Simulation summary

DFT (r2SCAN) run on Sc5Ge3 (P63/mcm), (0001) surface finished: adsorption energy of the undissociated CH4 molecule with the r²SCAN meta-GGA = -0.36 eV
DFT (r2SCAN) run on cubic Nb3Sn, (110) facet finished: adsorption energy of the undissociated CH4 molecule with the r²SCAN meta-GGA = -0.34 eV
DFT (r2SCAN) run on orthorhombic KAlSb4 (Pnma), (101) facet finished: adsorption energy of the undissociated CH4 molecule with the r²SCAN meta-GGA = -0.15 eV
DFT (r2SCAN) run on orthorhombic La3ZnSi3 (Imm2), (001) facet finished: adsorption energy of the undissociated CH4 molecule with the r²SCAN meta-GGA = -0.11 eV
DFT (r2SCAN) run on monoclinic Ga2S3, (010) facet finished: adsorption energy of the undissociated CH4 molecule with the r²SCAN meta-GGA = -0.14 eV
DFT (r2SCAN) run on monoclinic As2TeSe2 (P21/c), (010) facet finished: adsorption energy of the undissociated CH4 molecule with the r²SCAN meta-GGA = -0.08 eV
DFT (r2SCAN) run on orthorhombic YMgRhIn3 (Pmma), (211) facet finished: adsorption energy of the undissociated CH4 molecule with the r²SCAN meta-GGA = -0.23 eV
DFT (r2SCAN) run on In2Se2S (I41md), (110) surface finished: adsorption energy of the undissociated CH4 molecule with the r²SCAN meta-GGA = -0.11 eV